Calculated properties

Task: estimate the HSE06 result for Al on Hf's site next to interstitial F in monoclinic HfO2 in P21/c (charge -1, spin 1/2, about C1 symmetry, nucleus: Hf with 7 O at 2.08 to 2.28 Å and 1 F at 2.12 Å, 2.19 Å from the atom with the most spin) (remark: this charge is never the stable one; the isotropic part lacks core polarization).
Answer: principal ¹⁷⁷Hf hyperfine value (smallest in size) -21.5 MHz, principal ¹⁷⁷Hf hyperfine value (middle in size) -21.9 MHz and principal ¹⁷⁷Hf hyperfine value (largest in size) -24.5 MHz